Computed values

| formula | case | method | remark | Schottky barrier height for electrons, φ$_{Bn}$ [eV] | Φ$_{Bp}$ [eV] |
|---|---|---|---|---|---|
| S_P substitutional defect at the interface between TiN(001) and InP(001) | sheet concentration of 1.43×10¹⁴ atoms/cm² | hybrid DFT (HSE06) | the Fermi level reaches a band edge; an idealized interface; the same calculation in r2SCAN failed its lab check on Si and Ge | 0.23 | 1.12 |